DFT results

[r²SCAN] Bi3Pt2Fe2Zr4Sb in No. 5 (remark: doubtful): conduction-band effective mass = 2.20 m_0
[GGA-PBEsol] Zn2Cd2Mg2SeS5 in No. 1: conduction-band effective mass = 0.17 m_0